{"formula": "Cu2SiS2Se", "sg": "Imm2", "case": "(010) surface, 11.0 Å film", "xc": "HSE", "surface energy [J m-2]": 0.26}
{"formula": "Cu3V2O8", "case": "film with its surfaces parallel to the (001) planes, roughly 12 Å in thickness, outermost O sites occupied by S", "xc": "optPBE-vdW", "total magnetic moment per atom [μ_B/atom]": 0.08}
{"formula": "RbGeSbBr6", "sg": "No. 149", "case": "point defect Li(i)⁰, supercell size: 27 atoms", "xc": "HSE", "remark": "doubtful: the cell's symmetry or starting geometry may have kept it from a lower structure", "computed largest Eg near the Fermi energy [eV]": 2.055, "computed gap between the highest occupied and lowest unoccupied levels [eV]": 1.195, "largest local magnetic moment (spin contribution) [Bohr magnetons]": 0.460}
{"formula": "RbKCaH4(100)", "sg": "No. 107", "case": "thickness t = 8.8 Å", "xc": "GGA-PBEsol", "surface energy [J m-2]": 0.28}